First-principles data

| compound | space group | system | functional | distance from the Re atom to its nearest neighbour, S (charge +1) [Å] | displacement of the Re atom from the lattice site (charge +1) [Å] | distance from the Re atom to its nearest neighbour, S (charge 0) [Å] | displacement of the Re atom from the lattice site (charge 0) [Å] | distance from the Re atom to its nearest neighbour, S (charge -1) [Å] | displacement of the Re atom from the lattice site (charge -1) [Å] |
|---|---|---|---|---|---|---|---|---|---|
| ordered GeSe0.25S0.75 | No. 2 | rhenium-on-germanium substitution, at the 2i position of the ordered alloy, a site surrounded by 2 S and 1 Se atoms at 2.48 Å on average | DD-RSH-CAM | 2.37 | 0.81 | 2.37 | 0.89 | 2.35 | 0.89 |